anatase TiO2 (I41/amd), vanadium (V, which isn't a vacancy) on Ti's site, net spin 1 μB at charge 0 and 2 μB at charge -1 / HSE06 (remark: the host also self-traps holes; from an extrapolated curve; such barriers missed their lab check, and real ones can be far lower) / classical hole capture barrier at charge -1 from the configuration coordinate diagram: 1.27 eV